First-principles data

A phosphorus-vacancy complex (P_{Ge}–Va_{Ge}) in diamond-cubic Ge (space group Fd-3m, No. 227) (at the measured lattice, charge 0, spin 1/2, about Cs symmetry, nucleus: Ge with 4 Ge at 2.45 to 2.46 Å, 4.16 Å from the atom with the most spin) was studied in hybrid DFT (HSE06) (remark: probably depends on the cell's size; sensitive to the k-mesh; rough, as it's sensitive to the k-mesh; the isotropic part lacks core polarization), where its isotropic ⁷³Ge hyperfine constant equals -6.74 MHz and its b(⁷³Ge) (hyperfine tensor with A∥ = a + 2b) equals -2.18 MHz.